Calculated properties

At the PBEsol+DMFT level, CuV7 (No. 139) shows a largest long-lived d-shell local moment in the paramagnetic state of 0.309 Bohr magnetons, a max. instantaneous d moment of 1.944 Bohr magnetons and a quasiparticle mass renormalization of 1.341. At the RPA@r2SCAN level, InBP2 (P3m1) shows a formation energy per atom of 0.08 eV per atom. At the SevenNet-l3i5 (machine-learned potential) level, C3Ta4 (No. 166) (on the lattice of Hf4C3) shows an elastic stiffness coefficient c44 of 81.58 GPa, a ν (Hill average) of 0.257, a longitudinal sound speed in the polycrystalline material of 4.545 km/s, a transverse wave speed cT in a polycrystalline solid of 2.599 km/s and a Debye temperature from elastic constants of 354.6 K. At the LDA level, ZrAgAl (P-62m) shows an atomic volume of 17.8 Å3/atom.